Computed values

non-crystalline Ga-Zn oxide of metal composition Ga:Zn = 2:1, O atom (bonded to 2 Ga and 2 Zn at 1.92 to 2.09 Å), defect-free, quenched sample 5 by HSE06 on r2SCAN geometries (remark: such values missed their lab check; a learned potential made the glass) → quadrupole coupling C_Q of ¹⁷O -2.61 MHz
non-crystalline In–Ga–Zn oxide with [In]:[Ga]:[Zn] = 1:2:1, O atom (bonded to 1 In, 2 Ga and 1 Zn; 2.41 Å from the defect) at an O vacancy holding two H (charge 0; as two H on metals; the missing O was bonded to 2 In, 1 Ga and 1 Zn; nearest metals Zn at 2.1 Å, In at 2.2 Å, Ga at 2.3 Å, In at 2.4 Å and In at 3.3 Å) by LAK on r2SCAN geometries (remark: such values missed their lab check; a learned potential made the glass; the sign means little, as η is near 1) → quadrupole coupling C_Q of ¹⁷O -2.86 MHz
non-crystalline In-Ga oxide of metal composition In:Ga = 2:1, O atom (bonded to 3 In and 1 Ga at 1.90 to 2.26 Å), defect-free, quenched sample 6 by r2SCAN meta-GGA (remark: such values missed their lab check; a learned potential made the glass) → quadrupole coupling C_Q of ¹⁷O 1.96 MHz, field-gradient asymmetry η 0.67
non-crystalline In–Ga–Zn oxide with [In]:[Ga]:[Zn] = 4:1:1, O atom (bonded to 3 In and 1 Zn; 2.95 Å from the defect) at interstitial H (charge +1; as a hydroxyl; nearest metals In at 2.5 Å, In at 2.6 Å, In at 2.6 Å, In at 2.7 Å and Ga at 2.8 Å) by LAK on r2SCAN geometries (remark: such values missed their lab check; a learned potential made the glass) → quadrupole coupling C_Q of ¹⁷O -0.44 MHz
non-crystalline In-Zn oxide of metal composition In:Zn = 2:1, O atom (bonded to 3 In at 2.03 to 2.20 Å), defect-free, quenched sample 5 by HSE06 on r2SCAN geometries (remark: such values missed their lab check; a learned potential made the glass) → quadrupole coupling C_Q of ¹⁷O 3.89 MHz
non-crystalline In–Ga–Zn oxide with [In]:[Ga]:[Zn] = 5:1:3, O atom (bonded to 3 In and 1 Zn; 2.51 Å from the defect) at an O vacancy holding one H (charge +1; as H on metal; the missing O was bonded to 3 In and 1 Zn; nearest metals Zn at 1.9 Å, In at 2.1 Å, In at 2.2 Å, In at 2.8 Å and Zn at 3.0 Å) by r2SCAN meta-GGA (remark: such values missed their lab check; a learned potential made the glass) → quadrupole coupling C_Q of ¹⁷O -2.46 MHz, field-gradient asymmetry η 0.58
amorphous In-Ga-Zn oxide (In:Ga:Zn = 3:2:1), O atom (bonded to 2 In, 1 Ga and 1 Zn; 3.15 Å from the defect) at an O vacancy holding one H (charge +1; as H on metal; the missing O was bonded to 2 In and 1 Ga; nearest metals Ga at 1.8 Å, In at 2.2 Å, In at 2.3 Å, In at 3.6 Å and Ga at 3.7 Å) by HSE06 on r2SCAN geometries (remark: such values missed their lab check; a learned potential made the glass) → quadrupole coupling C_Q of ¹⁷O 3.35 MHz
amorphous In-Ga-Zn oxide (In:Ga:Zn = 10:1:1), O atom (bonded to 3 In; to 3 In and 1 Zn without the defect; 3.22 Å from the defect) at an O vacancy with one H 2.6 Å away (charge -1; as H on metal; the missing O was bonded to 3 In; the metals nearest to the vacant site are In at 1.9 Å, In at 2.2 Å, In at 2.3 Å, In at 2.9 Å and Zn at 3.2 Å) by LAK on r2SCAN geometries (remark: such values missed their lab check; a learned potential made the glass; it may ionize in a larger cell; metals trap two of the electrons, and in HSE06 such forms are almost never as stable as charge +1) → quadrupole coupling C_Q of ¹⁷O 2.45 MHz
amorphous In-Ga oxide (In:Ga = 1:2), O atom (bonded to 1 In and 2 Ga; 3.05 Å from the defect) at an O vacancy holding two H (charge +2; as one H on metal and a hydroxyl; the missing O was bonded to 1 In and 2 Ga; nearest metals Ga at 1.9 Å, In at 2.2 Å, Ga at 2.5 Å, Ga at 2.8 Å and Ga at 3.6 Å) by HSE06 on r2SCAN geometries (remark: such values missed their lab check; a learned potential made the glass) → quadrupole coupling C_Q of ¹⁷O 4.99 MHz
amorphous In-Ga-Zn oxide (In:Ga:Zn = 1:3:2), O atom (bonded to 3 Ga at 1.81 to 1.89 Å), defect-free, quenched sample 6 by r2SCAN meta-GGA (remark: such values missed their lab check; a learned potential made the glass) → quadrupole coupling C_Q of ¹⁷O 5.90 MHz, field-gradient asymmetry η 0.33
non-crystalline Ga-Zn oxide of metal composition Ga:Zn = 5:1, O atom (neighbours Ga at 1.89 Å (which has 4 O), Ga at 1.91 Å (5 O), Ga at 2.05 Å (5 O); 2.55 Å from the defect) at an O vacancy (charge +2; the missing O was bonded to 3 Ga and 1 Zn; nearest metals Ga at 1.9 Å, Ga at 2.3 Å, Zn at 2.5 Å, Ga at 2.8 Å and Ga at 3.0 Å) by HSE06 on r2SCAN geometries (remark: such values missed their lab check; a learned potential made the glass; includes a lasting rearrangement of the glass) → quadrupole coupling C_Q of ¹⁷O 7.12 MHz, field-gradient asymmetry η 0.75
non-crystalline In-Zn oxide of metal composition In:Zn = 1:5, O atom (bonded to 3 In and 1 Zn; 2.84 Å from the defect) at an O vacancy (charge 0; the missing O was bonded to 2 In and 2 Zn; nearest metals Zn at 1.7 Å, In at 1.9 Å, In at 2.3 Å, Zn at 2.3 Å and Zn at 2.9 Å) by HSE06 on r2SCAN geometries (remark: such values missed their lab check; a learned potential made the glass; it may ionize in a larger cell) → quadrupole coupling C_Q of ¹⁷O 2.89 MHz
amorphous Ga-Zn oxide (Ga:Zn = 1:1), O atom (bonded to 2 Ga and 2 Zn; 3.35 Å from the defect) at an O vacancy (charge 0; the missing O was bonded to 2 Ga and 1 Zn; nearest metals Ga at 1.4 Å, Zn at 1.8 Å, Ga at 2.0 Å, Zn at 3.1 Å and Zn at 3.2 Å) by r2SCAN meta-GGA (remark: such values missed their lab check; a learned potential made the glass) → quadrupole coupling C_Q of ¹⁷O 3.64 MHz, field-gradient asymmetry η 0.64
non-crystalline Ga-Zn oxide of metal composition Ga:Zn = 1:2, O atom (neighbours Zn at 1.82 Å (which has 3 O), Zn at 1.93 Å (4 O), Zn at 1.95 Å (5 O); 3.61 Å from the defect) at an O vacancy (charge +2; the missing O was bonded to 2 Ga and 2 Zn; nearest metals Zn at 2.1 Å, Ga at 2.5 Å, Ga at 2.6 Å, Ga at 2.6 Å and Zn at 2.7 Å) by HSE06 on r2SCAN geometries (remark: such values missed their lab check; a learned potential made the glass; the sign means little, as η is near 1) → quadrupole coupling C_Q of ¹⁷O 4.30 MHz, field-gradient asymmetry η 0.95
amorphous InGaZnO₄ cooled from the melt at 3 K/ps, O atom (bonded to 2 In and 1 Zn; 3.33 Å from the defect) at an O vacancy (charge +2; the missing O was bonded to 2 In, 1 Ga and 1 Zn; nearest metals Zn at 2.3 Å, Ga at 2.3 Å, In at 2.4 Å, In at 2.4 Å and Zn at 3.7 Å) by LAK on r2SCAN geometries (remark: such values missed their lab check; a learned potential made the glass) → quadrupole coupling C_Q of ¹⁷O 3.48 MHz
non-crystalline In-Zn oxide of metal composition In:Zn = 5:1, O atom (bonded to 3 In and 1 Zn; 3.57 Å from the defect) at an O vacancy (charge +2; the missing O was bonded to 2 In and 1 Zn; nearest metals Zn at 2.3 Å, In at 2.3 Å, In at 2.5 Å, Zn at 3.0 Å and Zn at 3.1 Å) by LAK on r2SCAN geometries (remark: such values missed their lab check; a learned potential made the glass; the sign means little, as η is near 1) → quadrupole coupling C_Q of ¹⁷O -2.98 MHz
non-crystalline In-Ga oxide of metal composition In:Ga = 1:5, O atom (bonded to 3 Ga; 3.42 Å from the defect) at interstitial H (charge -1; as a hydroxyl; nearest metals Ga at 2.3 Å, Ga at 2.5 Å, Ga at 2.6 Å, Ga at 2.7 Å and Ga at 2.9 Å) by r2SCAN meta-GGA (remark: such values missed their lab check; a learned potential made the glass; metals trap two of the electrons, and in HSE06 such forms are almost never as stable as charge +1; includes a lasting rearrangement of the glass) → quadrupole coupling C_Q of ¹⁷O 5.91 MHz, field-gradient asymmetry η 0.28
non-crystalline In-Zn oxide of metal composition In:Zn = 1:2, O atom (bonded to 4 Zn; 3.49 Å from the defect) at an O vacancy (charge 0; the missing O was bonded to 1 In and 3 Zn; nearest metals Zn at 1.7 Å, In at 2.4 Å, Zn at 2.4 Å, Zn at 2.7 Å and Zn at 3.0 Å) by r2SCAN meta-GGA (remark: such values missed their lab check; a learned potential made the glass) → quadrupole coupling C_Q of ¹⁷O -2.91 MHz, field-gradient asymmetry η 0.68
amorphous In-Ga-Zn oxide (In:Ga:Zn = 2:1:3), O atom (bonded to 2 Ga and 1 Zn; to 1 Ga and 2 Zn without the defect; 2.78 Å from the defect) at an O vacancy with one H 2.2 Å away (charge -1; as H on metal; the missing O was bonded to 1 Ga and 2 Zn; the metals nearest to the vacant site are In at 1.6 Å, In at 1.8 Å, Ga at 2.5 Å, Zn at 2.6 Å and Zn at 3.2 Å) by r2SCAN meta-GGA (remark: such values missed their lab check; a learned potential made the glass; the structure isn't a minimum in HSE06; metals trap two of the electrons, and in HSE06 such forms are almost never as stable as charge +1; includes a lasting rearrangement of the glass) → quadrupole coupling C_Q of ¹⁷O 5.24 MHz, field-gradient asymmetry η 0.55
non-crystalline In–Ga–Zn oxide with [In]:[Ga]:[Zn] = 2:1:2, O atom (bonded to 2 In and 1 Zn; 2.45 Å from the defect) at an O vacancy with one H 2.2 Å away (charge -1; as H on metal; the missing O was bonded to 3 In and 1 Ga; the metals nearest to the vacant site are Ga at 1.6 Å, In at 2.2 Å, In at 2.5 Å, In at 2.5 Å and Ga at 3.4 Å) by HSE06 on r2SCAN geometries (remark: such values missed their lab check; a learned potential made the glass; it may ionize in a larger cell; metals trap two of the electrons, and in HSE06 such forms are almost never as stable as charge +1) → quadrupole coupling C_Q of ¹⁷O 4.89 MHz
non-crystalline In–Ga–Zn oxide with [In]:[Ga]:[Zn] = 2:3:1, O atom (bonded to 2 In and 1 Zn at 1.89 to 2.20 Å), defect-free, quenched sample 3 by HSE06 on r2SCAN geometries (remark: such values missed their lab check; a learned potential made the glass) → quadrupole coupling C_Q of ¹⁷O 7.09 MHz
non-crystalline In-Ga oxide of metal composition In:Ga = 3:1, O atom (bonded to 2 In and 2 Ga; to 2 In and 1 Ga without the defect; 3.87 Å from the defect) at an O vacancy (charge +2; the missing O was bonded to 3 In and 1 Ga; nearest metals In at 2.1 Å, In at 2.2 Å, In at 2.6 Å, Ga at 2.6 Å and In at 3.6 Å) by r2SCAN meta-GGA (remark: such values missed their lab check; a learned potential made the glass) → quadrupole coupling C_Q of ¹⁷O 2.64 MHz, field-gradient asymmetry η 0.57
non-crystalline Ga-Zn oxide of metal composition Ga:Zn = 1:5, O atom (bonded to 1 Ga and 3 Zn; 3.56 Å from the defect) at interstitial H (charge +1; as a hydroxyl; nearest metals Zn at 2.4 Å, Zn at 2.5 Å, Zn at 2.5 Å, Zn at 2.6 Å and Zn at 2.8 Å) by HSE06 on r2SCAN geometries (remark: such values missed their lab check; a learned potential made the glass; includes a lasting rearrangement of the glass) → quadrupole coupling C_Q of ¹⁷O 2.73 MHz
amorphous In-Ga-Zn oxide (In:Ga:Zn = 1:1:2), O atom (bonded to 1 In and 3 Zn; 3.30 Å from the defect) at an O vacancy holding one H (charge -1; as H on metal; the missing O was bonded to 1 In, 1 Ga and 2 Zn; nearest metals In at 1.7 Å, Zn at 2.1 Å, Zn at 2.2 Å, Ga at 2.6 Å and Ga at 3.5 Å) by r2SCAN meta-GGA (remark: such values missed their lab check; a learned potential made the glass; metals trap two of the electrons, and in HSE06 such forms are almost never as stable as charge +1) → quadrupole coupling C_Q of ¹⁷O -3.48 MHz, field-gradient asymmetry η 0.85